Within r²SCAN, trigonal titanium(IV) sulfide (space group P-3m1, No. 164) (remark: doubtful: it includes the strain energy of another functional's geometry) is found to have a ΔE relative to Fd-3m of -4.76 meV/atom.
beta-Si3N4 (space group P63/m) was studied in GFN1-xTB (tight binding), where its ΔE relative to Fd-3m equals -68.28 meV/atom.
β-MnO2 (space group P42/mnm) was studied in PET-OMat-S (machine-learned potential) (remark: not the ground state), where its ΔE relative to Fd-3m equals -4.36 meV/atom.
cubic molybdenum(IV) oxide (space group Fm-3m, No. 225) was studied in SevenNet-0 (machine-learned potential) (remark: doubtful: it includes the strain energy of another functional's geometry), where its ΔE relative to Fd-3m equals -374.7 meV/atom.
2H-tin(IV) sulfide was studied in DFT-LDA (remark: doubtful: it includes the strain energy of another functional's geometry), where its ΔE relative to Fd-3m equals -6.50 meV/atom.
tetragonal gold dioxide (space group I4_1/amd, No. 141) was studied in GGA-PBE (remark: doubtful: it includes the strain energy of another functional's geometry), where its ΔE relative to Fd-3m equals -14.14 meV/atom.
Within PBE+D3(BJ), orthorhombic intermetallic MgAg2 (space group Immm, No. 71) (remark: doubtful: it includes the strain energy of another functional's geometry) is found to have a ΔE relative to Fd-3m of -137.6 meV/atom.
trigonal stannic oxide (space group P3_221, No. 154) was studied in MACE-MPA-0 (machine-learned potential), where its ΔE relative to Fd-3m equals -125.0 meV/atom.
cubic germanium oxide (space group Fm-3m, No. 225) was studied in r²SCAN, where its ΔE relative to Fd-3m equals 499.6 meV/atom.